DFT results

HSE06-D3(BJ)//r²SCAN+rVV10 with a ωB97M-V cluster correction predicts that the etch step (*O)2Si(OH)2 + H2O(g) → (*O)Si(OH)3 + *OH (H2O breaking the Si-O back bond, with a neighbouring group of the surface as the proton's relay; once the site has reacted with 1 H2O) on amorphous SiO2 surface with a coverage of 4.1 OH/nm² (Si site, reactant r(Si-O) = 1.62, 1.63, 1.63, 1.64 Å, rupture of the 1.64 Å bond, A_cell = 1.45 nm²) (remark: r2SCAN+rVV10 missed its lab check on barriers; one patch of a glass that a learned potential made; one site of one small amorphous model; the surface is metastable, as it has a lower form) has a ΔE‡ relative to the adsorbed reactants of 2.36 eV, a ΔETS vs. isolated reactants of 1.63 eV and an Ea (reverse) of 1.83 eV. rev-vdW-DF2//r²SCAN+rVV10 predicts that the etch step (*Si)SiF3 + HF(g) + H2O(g) → *SiH + H2O(g) + SiF4(g) (HF breaking the last Si-Si back bond, with H2O as the proton's relay) on H-Si(111) surface with each top Si atom singly terminated (1.15 nm² supercell) (remark: r2SCAN+rVV10 missed its lab check on barriers; a lower path may exist) has a ΔE‡ relative to the adsorbed reactants of 1.52 eV, a ΔETS vs. isolated reactants of 0.76 eV and a reverse activation energy relative to the adsorbed products of 2.08 eV.